Simulation summary

polar orthorhombic (Pca21) HfO2 with Mg on 6.25% of the cation sites and compensating vacancies on 3.12% of the O sites (stress-free, one quasi-random Hf30Mg2O62 cell, uniform polarization reversal through the tetragonal structure) was studied in DFT (LDA) (remark: the same calculation in r2SCAN+rVV10 missed its lab check; the tetragonal structure is distorted; real films switch at far lower fields), where its Ec,int from the path's maximum slope, forward direction equals 13.4 MV/cm and its homogeneous-switching coercive field from the path's steepest slope, backward equals 11.8 MV/cm.
Within DFT (LDA), Ti-substituted Pca2₁ Hf₀.₅Zr₀.₅O₂, 6.25% of cation sites ((111) thin film, in-plane biaxial strain -1%, one Hf₁₅Zr₁₅Ti₂O₆₄ quasirandom supercell, homogeneous ferroelectric switching with the path passing through the tetragonal polymorph) (remark: the same calculation in r2SCAN+rVV10 missed its lab check; real films switch at far lower fields) is found to have an Ec,int from the path's maximum slope, forward direction of 13.7 MV/cm and a homogeneous-switching coercive field from the path's steepest slope, backward of 13.2 MV/cm.